DFT results

According to PBEsol ΔSCF on r2SCAN+rVV10 geometries, a Si atom (bonded to H and 3 Cl, and to Ir of the surface) of intact adsorbed SiHCl3 on clean (111) surface of iridium (θ = 0.98 nm⁻²) (remark: not checked against measurements; partly dissociated, with a bond stretched by over 18%; at best metastable, as a reacted form is lower) has a core-level Si 2p3/2 binding-energy shift (relative to Si bonded to H and 3 Cl in gaseous SiHCl3, after adding the adsorbate-free surface's work function) of -2.81 eV.
At the transition-state theory on rev-vdW-DF2//r2SCAN+rVV10 level, the reaction [C4H9S]* + MoO2Cl2 → Cl* + [C4H9S]MoO2Cl at a full inhibitor layer of butanethiol (bound by BuSH → C4H9S* + ½ H2; 6.1 per nm²) on bare copper(111) (10 Pa gas pressure, 1.48 nm² cell) (remark: not checked against measurements; a lower path may exist; from a constrained structure, not a true saddle; with estimated vibrations) shows a log10 of the net rate per site in s⁻¹, ignoring competing reactions (250 °C) of -18.5, a log10 of the net rate per site in s⁻¹, ignoring competing reactions (400 °C) of -14.4 and a log10 of the net rate per site in s⁻¹, ignoring competing reactions (550 °C) of -11.8.
At the rev-vdW-DF2 level, the reaction Ni(Me-amd)* → Ni(CH3NC(CH3)NCH2)* + H* on Al/Ni-terminated NiAl(110) (Me-amd: N,N'-dimethylacetamidinate) (remark: this method puts whole depositions too far uphill) shows a reaction energy (each species adsorbed separately) of 0.41 eV.
According to optB88-vdW//rev-vdW-DF2, the elementary step CH3CCH* → CH3C* + CH* on RhAl(110) with mixed Al/Rh termination (remark: not checked against measurements) has a reaction energy (each species adsorbed separately) of 1.41 eV.